r2SCAN gives the (113) facet of Mn2NiBe (P4/nmm) a surface energy γ of 2.17 J/m2.
r2SCAN gives the (1-10) facet of NaPb2LaSnSe5 (P1) a surface energy γ of 0.31 J/m2.
r2SCAN+rVV10 predicts that the (152) surface of Cd3Zn2TeSe4 (Imm2) has a surface energy γ of 0.44 J/m2.
r2SCAN gives the (01-12) facet of ordered Hf0.5Zr2.5N4 (R-3m) a surface energy γ of 1.25 J/m2.
r2SCAN+rVV10 gives the (110) facet of CaPb4Te5 (I4/m) a surface energy γ of 0.43 J/m2.
r2SCAN+rVV10 gives the (201) facet of K2NaAgAl4S8 (P2_1/c) a surface energy γ of 0.69 J/m2.
r2SCAN gives the (10-10) facet of ordered Mg0.5Zn0.5O (P3m1) a surface energy γ of 1.31 J/m2.
r2SCAN gives the (110) facet of LaSiAsPH (Pca2_1) a surface energy γ of 0.66 J/m2.
r2SCAN predicts that the (100) surface of Ir3InB (Pm-3m) has a surface energy γ of 1.75 J/m2.
r2SCAN predicts that the (331) facet of Ca2TlIn (Fm-3m) (remark: perhaps lowered by a distortion) has a surface energy γ of 0.71 J/m2.
PBEsol predicts that the (104) surface of LuNiZnGe2 (I-4m2) (no spin) has a surface energy γ of 1.10 J/m2.
r2SCAN gives the (100) facet of Ag2FeSnS4 (I-4) a surface energy γ of 0.63 J/m2.
r2SCAN+rVV10 predicts that the (051) surface of HgZn2Be7Te10 (C2) has a surface energy γ of 0.48 J/m2.
r2SCAN+rVV10 gives the (100) surface of Sn2SiS4 (P21) a surface energy γ of 0.31 J/m2.
r2SCAN predicts that the (10-14) facet of V2CrMnSi (R3m) (remark: may be polar) has a surface energy γ of 2.46 J/m2.
r2SCAN predicts that the (111) facet of KTaSb2O6 (Pa-3) (remark: perhaps lowered by a distortion) has a surface energy γ of 0.63 J/m2.
r2SCAN+rVV10 predicts that the (101) facet of Na2SnGeI3Br3 (P2_1/m) has a surface energy γ of 0.15 J/m2.
r2SCAN+rVV10 gives the (100) facet of HgGeSe3 (P222_1) a surface energy γ of 0.26 J/m2.
r2SCAN predicts that the (101) surface of MnFeN2 (P-4m2) has a surface energy γ of 1.33 J/m2.
r2SCAN+rVV10 predicts that the (101) facet of Cs2Cu2In2Te5 (I-4) has a surface energy γ of 0.33 J/m2.
r2SCAN predicts that the (010) surface of CsFe2Te2 (Cmmm) has a surface energy γ of 0.27 J/m2.
r2SCAN predicts that the (211) surface of TiTaO3N (P21/c) has a surface energy γ of 1.30 J/m2.
r2SCAN+rVV10 gives the (105) facet of CsZnInAs2 (I-4m2) (remark: may be polar) a surface energy γ of 0.48 J/m2.
PBEsol predicts that the (11-22) facet of Fe3CoSi4 (P3) has a surface energy γ of 2.66 J/m2.
r2SCAN predicts that the (11-20) facet of ordered MoGe0.5Si0.5 (P-6m2) has a surface energy γ of 2.17 J/m2.
r2SCAN gives the (11-24) facet of calcium polonide (CaPo) (P6_3/mmc) a surface energy γ of 0.49 J/m2.
r2SCAN predicts that the (0001) facet of antimony mononitride (SbN) (P6_3mc) (remark: may be polar) has a surface energy γ of 0.15 J/m2.
r2SCAN+rVV10 predicts that the (100) facet of SbI4 (P-43m) has a surface energy γ of 0.09 J/m2.
r2SCAN gives the (01-13) surface of BiSnTe4 (P-3m1) a surface energy γ of 0.27 J/m2.
PBEsol predicts that the (331) surface of PbIn8O8 (Fm-3m) has a surface energy γ of 0.46 J/m2.
PBEsol gives the (221) facet of VRu3 (Pm-3m) a surface energy γ of 2.88 J/m2.
r2SCAN predicts that the (10-10) facet of Ca6LaPt3 (P6_3mc) has a surface energy γ of 0.62 J/m2.